DFT results

formula  system  method  remark  result
aqueous cleavage of the Ge-N bond of Ge(OH)3-NHGeH3 (a cluster model of germanium oxynitride) by HF with H3O⁺  microsolvated by 3 additional H2O, c(preassociated etchant) = 1 mol/L, associative path  ωB97M-V/C-PCM//B3LYP-D4  this method missed its lab check  Gibbs energy of activation at 25 °C taken as the largest increase from the reactants or any preceding minimum 61.7 kJ/mol; log10(k_Eyring/s⁻¹) per bond at 25 °C with 1 mol/L pre-associated etchant 2.0
antipolar orthorhombic (Pbca) HfO2 with Be on 9.38% of the cation sites and compensating vacancies on 4.69% of the O sites  stress-free, one quasi-random Hf29Be3O61 cell  GGA-PBEsol  not checked against measurements  smallest of the three pseudocubic lattice parameters 4.997 angstrom; bpc (apc ≤ bpc ≤ cpc) 5.060 angstrom; pseudocubic long-axis length 5.191 angstrom
C DB (C3≡C•, central C on a top-layer Si site) near the SiO2/4H-SiC interface (polar faces, model 4)  0.9 Å into the 4H-SiC from interface 1, the Si face, (0001), of 4H-SiC against SiO2, total charge 0, reaction: C• + H2O → C-OH + H  r2SCAN+rVV10 + transition-state theory with a kT/h prefactor  one path at one site in one model; not checked against measurements  decadic logarithm of the forward rate constant in 1/s, corrected for zero-point energy, at 125 °C -12.1; decadic logarithm of the forward rate constant in 1/s, corrected for zero-point energy, at 400 °C -1.6; zero-point-corrected log10 of the reverse reaction rate in s⁻¹ at 125 °C 3.8; zero-point-corrected log10 of the reverse reaction rate in s⁻¹ at 400 °C 7.8
interstitial Mg atom in low-density a-SiO2  in the 0 charge state, mean over the most stable site of each cell  r²SCAN  this method missed its lab check; the glass is a bond-switching model  distance between Mg and the closest atom 1.85 angstrom